Within r2SCAN, Ag2Fe2SeTe3 (C2) (remark: not the ground state) is found to have a mean bond length between the Fe site and its 4 nearest neighbours of 2.558 Å. MgCdZn2Te3S (Cm, #8) was studied in PBEsol, where its V/N equals 28.1 Å^3/atom. CdSnSTe (Cm) was studied in HSE06, where its calculated band gap equals 1.66 eV. Within HSE06, CaInFeF6 (P3m1, #156) is found to have a magnetic moment per atom of 0.56 Bohr magnetons per atom. GaAlAs2 (P3m1, #156) ((0001) plane strained biaxially by +1.5%) was studied in PBEsol (remark: doubtful: two programs disagree under PBEsol), where its κL,c(300 K) equals 28.78 W/(m K). As measured, unstrained Al0.5Ga0.5As (alloy, F-43m) has a thermal conductivity of 11 W/(m K) (alloy). Within HSE06, Pd5Sn (R32) (remark: doubtful: it includes the strain energy of another functional's geometry) is found to have a ΔHf of -0.48 eV per atom. Within DD-RSH-CAM, Si2ZrTiO8 (Cmm2, #35) is found to have a calculated band gap of 5.11 eV. Within PBEsol, Na3Sr3P2Sb (P-62m) (remark: without LO-TO splitting) is found to have a maximum zone-center phonon frequency (no LO-TO splitting) of 219 1/cm. InAl3AsSb3 (Cm, #8) ((001) plane strained biaxially by +1%) was studied in HSE06, where its min. optical phonon freq. at Γ (imag. as negative) equals 45.30 1/cm. Within WC, K2GeCl6 (I4/m, #87) ([100]–[001] shear strain: +1.5%) is found to have a calculated band gap of 1.95 eV. CdSe (Fm-3m) (+2% biaxial strain in the (001) plane) was studied in HSE12 (remark: doubtful), where its calculated direct band gap equals 1.888 eV. In the lab, unstrained CdSe (P63mc) shows a band gap of 1.7 eV (300 K). Zr3AgZn2 (P4mm, #99) was studied in r²SCAN+D3(BJ)-ATM+SOC, where its density of states N(E) averaged over approximately EF ± 0.2 eV equals 0.565 states/eV per atom.